Calculated properties

Au$_{2}$MnMg (#225), (110) slab, 9.0 Å thick film; r2SCAN+rVV10 (remark: doubtful: it includes the strain energy of another functional's geometry); surface energy 1.26 J/m2
Zn$_{3}$CdMgTe$_{5}$ (#44), (100) slab, 6.6 Å thick film; r2SCAN; surface energy 0.34 J/m2
Ga$_{2}$CoIr (#123), (110) slab, 4.2 Å thick film; HISS (remark: doubtful: it includes the strain energy of another functional's geometry); surface energy 1.28 J/m2
Na2ThAs2 (P-3m1), (10-11) surface, 17.2 Å film; r2SCAN; surface energy 1.43 J/m2
Ga$_{5}$P$_{3}$As$_{2}$ (#44), (100) slab, 5.9 Å thick film; r2SCAN+D4 (remark: doubtful: it includes the strain energy of another functional's geometry); surface energy 1.01 J/m2
Cu3Au-type Ir$_{3}$Ti, (311) slab, 3.5 Å thick film; HSE06 (remark: doubtful: it includes the strain energy of another functional's geometry); surface energy 3.35 J/m2
MoPt4 (I4/m), (100) surface, 6.2 Å film; r2SCAN; surface energy 2.70 J/m2
MoW$_{3}$C$_{4}$ (#44), (100) slab, 7.2 Å thick film; PBEsol; surface energy 4.05 J/m2
Pt$_{2}$YSrP$_{2}$ (#164), (11$\bar{2}$0) slab, 8.2 Å thick film; WC (remark: doubtful: it includes the strain energy of another functional's geometry); surface energy 1.35 J/m2
K$_{2}$RbP (#225), (110) slab, 14.0 Å thick film; PET-MAD-S 1.6 (machine-learned potential); surface energy 0.30 J/m2
Ti$_{2}$BN (#63), (100) slab, 7.8 Å thick film; r2SCAN; surface energy 3.07 J/m2
ZnIr$_{2}$Hf (#225), (110) slab, 4.4 Å thick film; optB86b-vdW (remark: doubtful: it includes the strain energy of another functional's geometry); surface energy 2.20 J/m2
CaZn2Sb2 (Amm2), (010) surface, 12.9 Å film; LDA (remark: doubtful: it includes the strain energy of another functional's geometry); surface energy 0.64 J/m2
BaGa3Al (I4mm), (100) surface, 13.6 Å film; r2SCAN+SOC; surface energy 0.77 J/m2
Rh2Pt (Pnma), (100) surface, 8.1 Å film; HSE12s (remark: doubtful: it includes the strain energy of another functional's geometry); surface energy 2.32 J/m2
La2Ni2GeSi (P-6m2), (11-20) surface, 6.1 Å film; HISS (remark: doubtful: it includes the strain energy of another functional's geometry); surface energy 1.38 J/m2
NiTiSc (#62), (001) slab, 14.7 Å thick film; PET-OMat-S (machine-learned potential); surface energy 1.58 J/m2
Ga$_{3}$Ni$_{2}$Ru (#123), (101) slab, 8.4 Å thick film; MACE-MPA-0 (machine-learned potential); surface energy 1.69 J/m2
Mo$_{2}$TiHfN$_{4}$ (#12), (010) slab, 4.3 Å thick film; HISS (remark: doubtful: it includes the strain energy of another functional's geometry); surface energy 2.60 J/m2
TaNbAsP (Cm), (010) surface, 6.7 Å film; PBEsol; surface energy 2.69 J/m2
AlAgZr (#194), (11$\bar{2}$0) slab, 6.8 Å thick film; HSE06 (remark: doubtful: it includes the strain energy of another functional's geometry); surface energy 1.62 J/m2
Pt$_{3}$CaSi (#107), (100) slab, 6.0 Å thick film; HSE03; surface energy 1.41 J/m2
BiFr$_{3}$ (#225), (110) slab, 9.9 Å thick film; PBEsol; surface energy 0.20 J/m2
Sr3GeO (Pnma), (100) surface, 7.1 Å film; PET-OMAD-S (machine-learned potential); surface energy 0.49 J/m2